Calculated properties

| formula | space group | system | method | remark | result |
|---|---|---|---|---|---|
| intermetallic CuAl2 | I4/mcm | iridium at the aluminum position (Ir_Al) | DFT-r2SCAN | - | relaxation volume in a 192-site supercell -5.2 Å3; nearest defect atom–Al distance 2.46 Å; off-center displacement of the Ir defect atom 0.25 Å; Q_Bader(Ir), defect atom -2.26 e |
| Pca2_1 ZrO2 (011) slab in vacuum (8 cation layers) | - | polar axis c, 1×2 cell, with 3 × (OH⁻ added on the positive face and H⁺ added on the negative face) per 76 Å² cell | r2SCAN+rVV10 | not checked against measurements; it may have no barrier to the lower form; only metastable | mean bond length ⟨d⟩ between OH and its 2 cation neighbours on the face with positive bound charge 2.21 Å; mean Bader charge of μ_2-OH on the face at the positive end of the polarization -0.72 e |
| V_O defect in a stack of a-Al2O3 sandwiched between TiN(001) electrodes, with added O at an areal density of 5.2 nm⁻² | - | 3.8 Å from the electrode's outer plane at interface 2, in the amorphous Al2O3, at a site bonded to 3 Al, 8.6×10¹³ per cm² | DFT-r2SCAN | one site in one model; includes a wider rearrangement of the stack; not checked against measurements | E_f at the electrode's EF (O2 molecule reference) 4.87 eV; E_scav(O), this site → interstitial in the electrode interior (negative = exothermic) 6.37 eV; gettering energy of this site's O at pre-existing N vacancies in the electrode (negative = favorable) 0.01 eV |
| dehydrated a-SiO2 (strained, exposed Si sites, 1.4 free OH nm⁻²) | - | surface Si atom (bonded to 4 O, and to N of the adsorbate; 1.4 Å below the adsorbate-free surface's top heavy atom) beside intact adsorbed SiH3(NiPr2), coverage 0.69 per nm² | r2SCAN on r2SCAN+rVV10 geometries | one small patch, and a learned potential made the glass; the surface is metastable, as it has a lower form; at best metastable, as a reacted form is lower | net Bader charge of the silicon atom in the ground state 3.19 e; Bader charge of Si with the core hole (hole charge included) 3.19 e |
| Ta(110) whose terrace holds 0.8 F atoms per nm² | - | etch step *TaOF2 + *F → TaOF3(g) (the Ta is an adatom, and takes F from the terrace), 1.23 nm² cell | rev-vdW-DF2//r2SCAN+rVV10 | not checked against measurements; its electronic state is in doubt | reaction energy including product desorption 3.24 eV; ΔE to the adsorbed final state, prior to desorption 0.38 eV; desorption energy of the volatile product 2.86 eV |
| amorphous In-Ga-Zn oxide (In:Ga:Zn = 1:4:1) | - | O atom (of a hydroxyl; neighbours Ga at 1.94 Å (which has 5 O), In at 2.09 Å (5 O); H at 0.987 Å; 0.99 Å from the defect) at interstitial H (charge +1; as a hydroxyl; nearest metals Ga at 2.4 Å, Ga at 2.6 Å, In at 2.6 Å, Ga at 2.8 Å and Ga at 2.9 Å) | LAK on r2SCAN geometries | such values missed their lab check; a learned potential made the glass; includes a lasting rearrangement of the glass | ¹⁷O quadrupolar coupling constant C_Q 6.39 MHz; EFG tensor asymmetry 0.41 |
| aluminum phosphide (AlP) | F-43m | 90° Shockley partial dislocation, Burgers vector 1/6⟨112⟩, line along ⟨110⟩, glide plane (111), core structure: glide set, with the double-period reconstruction, dipole array with cores 19 Å apart | DFT-r2SCAN | not checked against measurements | shortest Al–P bond at the P dislocation core 2.30 Å; maximum Al–P bond length at the P core 2.49 Å; P–P bond distance in the P core 2.26 Å |
| the gas-phase dissociation NiO(OH)⁻ → Ni(OH) + O⁻ | - | - | ωB97M-V//ωB97X-D3(BJ) | not checked against measurements | energy of dissociation at 0 K 5.00 eV |
| SiCl2 on Ni-terminated delta-Ni2Si(100) (axes b < a < c) | - | - | rev-vdW-DF2 | - | shortest Si–Ni bond length between adsorbate and surface 2.19 Å; shortest Cl–Ni bond length between adsorbate and surface 2.32 Å; longest chlorine-silicon bond length in the adsorbate 2.20 Å |
| Si(100)-(2×1):H,OH with one of each on every dimer and all OH along the same edge of the row | - | N atom (bonded to 2 C and Ta; N-C 1.45 Å, N-Ta 2.06 Å; one of 4 alike) of intact adsorbed Ta(NMe2)5, coverage 0.85 per nm² | r2SCAN on r2SCAN+rVV10 geometries | - | net Bader charge of the nitrogen atom in the ground state -1.26 e; Bader charge of N with the core hole (hole charge included) -1.19 e; extra electrons in the adsorbate's Bader volumes with the core hole relative to the ground state (overestimate of charge transfer) 0.12; range of initial-state N 1s core-level shifts among like atoms (max − min) 0.13 eV |
| gas-phase ion-pair process e⁻ + Hf(SiCl3)Cl3 → HfCl3⁺ + SiCl3⁻ + e⁻ | - | - | r2SCAN-D4//ωB97X-D3(BJ) | not checked against measurements | 0 K thermochemical limit for the reaction 7.68 eV |
| sublimation 1/2 Zn2(C10H24N3O)2(Et)2(s) → ZnC12H29N3O(g) (C10H24N3O has SMILES CN(C)CC([O-])(CN(C)C)CN(C)C) | - | molecular crystal, space group P-1, 1 formula unit per primitive cell | r2SCAN-D4//rev-vdW-DF2 | the same calculation in rev-vdW-DF2 missed its lab check on differences between like compounds | vibrationless sublimation energy Δ_subE at 0 K 131.3 kJ/mol; Δ_subH at 298 K 127.1 kJ/mol |
| amorphous Ga2O3 | - | O atom (bonded to 3 Ga at 1.81 to 2.02 Å), defect-free, quenched sample 2 | HSE06 on r2SCAN geometries | such values missed their lab check; a learned potential made the glass | ¹⁷O quadrupolar coupling constant C_Q 4.79 MHz |
| wurtzite-structure AlN containing 4.17 at.% gallium and 4.17 at.% lanthanum relative to total cations | - | stress-free, one quasi-random Al44Ga2La2N48 cell | DFT (LDA) | - | stiffened longitudinal acoustic velocity along c 10.09 km s⁻¹ |
| unsupported (101) slab of rutile GeO2 (space group P42/mnm) containing 2 cation layers | - | bare | r2SCAN+rVV10 | not checked against measurements; the film left that phase as it relaxed, and what it became depends on the search; the k-mesh can miss a band edge | E_vac − E_VBM averaged over both surfaces 8.56 eV; mean electron affinity of the two faces 4.54 eV; calculated VBM–CBM gap (counting any surface states) 4.0 eV |
| tantalum nitride (TaN) | P-6m2 | randomly distributed N vacancies, 5.9 per 100 lattice sites, or 12% of the N sites | DFT-PBEsol | - | typical dNN(N–N) 2.87 Å; typical interatomic distance from nitrogen to the closest tantalum atom 2.20 Å; typical dNN(Ta–Ta) 2.87 Å |
| [BF4]⁻(aq) | - | tetrahedral, singlet | B3LYP-D4/C-PCM with no outer waters | - | largest harmonic wavenumber 1018 cm⁻¹ |
| Mn at the (11-21)[1-100] symmetric tilt grain boundary in hcp Ru | - | substituting for Ru, 4.77 solute atoms per nm² | r2SCAN + Landauer transport | this method missed its lab check on pure metals' clean boundaries; the functionals differ widely on the added resistance; what a magnetic solute adds depends strongly on the functional; may not be converged | solute-induced increase in specific grain boundary resistance 0.14 fΩ m²; area-specific resistance 0.536 fΩ m²; average reflection probability R 45.7 %; G/A (Landauer) 0.8530 ×10¹⁵ S/m² |
| alpha-Ti | P6_3/mmc | hydrogen at an interstitial site (H_i), in the lowest form on its migration path | DFT-r2SCAN | a rival form or path lies close; the same calculation in PBEsol missed its lab check | lowest principal value of the force dipole tensor (positive when it dilates the crystal) 1.1 eV; middle principal value of the elastic dipole tensor Pij (positive = expands the crystal) 1.1 eV; largest principal value of the elastic dipole tensor (positive for lattice expansion) 1.3 eV |
| amorphous In-Ga-Zn oxide (In:Ga:Zn = 3:1:1) | - | O atom (bonded to 2 In and 1 Ga; 3.70 Å from the defect) at interstitial H (charge -1; as a hydroxyl; nearest metals In at 2.7 Å, In at 2.7 Å, In at 2.9 Å, In at 3.0 Å and Ga at 3.0 Å) | DFT-r2SCAN | not checked against measurements; a learned potential made the glass; metals trap two of the electrons, and in HSE06 such forms are almost never as stable as charge +1; without the cell's charged background, about 0.2 eV higher per unit of positive charge; with the core hole its sign may differ | O 1s binding energy shift without final-state effects, relative to the O average in the defect-free film 0.31 eV; initial-state chemical shift of the O 1s XPS binding energy from the same atom's defect-free value 0.08 eV |
| bare NiSi(010), in the setting Pnma, whose b is the shortest axis | - | O atom (in O3Ru; bonded to Ru, and to 2 Ni of the surface) of reacted RuO4 (split into O3Ru (on Ni and Si) and O (on Si)), coverage 0.89 per nm² | r2SCAN ΔSCF on r2SCAN+rVV10 geometries | not checked against measurements; the thin slab distorts; the surface is metastable, as it has a lower form; other products may be lower | chemical shift of the oxygen 1s binding energy relative to oxygen bonded to ruthenium in RuO4 vapour, corrected by adding the work function of the adsorbate-free surface -4.94 eV; O 1s CLS in the initial-state approximation, relative to O bonded to Ru in gas-phase RuO4, after addition of the adsorbate-free slab's work function -1.48 eV; screening term in ΔEB(O 1s) relative to Ru-bound O in RuO4(g), with the adsorbate-free work function φ added to the Fermi-referenced EB -3.46 eV |
| gaseous SiH2(nPr) | - | name: dihydrido(propyl)silicon | binary-encounter-Bethe (BEB) theory on Hartree-Fock orbitals with an ωB97M-V threshold | not checked against measurements | electron-impact ionisation rate coefficient for Maxwellian electrons at kT = 2 eV 4.8e-16 m³/s; electron-impact ionisation rate coefficient for Maxwellian electrons at kT = 3 eV 3.1e-15 m³/s; electron-impact ionisation rate coefficient for Maxwellian electrons at kT = 5 eV 1.8e-14 m³/s; electron-impact ionisation rate coefficient for Maxwellian electrons at kT = 10 eV 8.9e-14 m³/s |
| step in which adsorbed Al(C2H5)2 and adsorbed TiCl4 react to give adsorbed Al(C2H5)2Cl and adsorbed TiCl3 on Al-terminated Al3Ti(110) | - | - | RPBE//rev-vdW-DF2 | - | transition-state energy relative to the separately adsorbed reactants 0.64 eV |
| Fe on Se's site in free-standing monolayer 2H-MoSe2 | - | - | rev-vdW-DF2 | - | favoured charge state q for EF in the middle of the gap 0.00 e |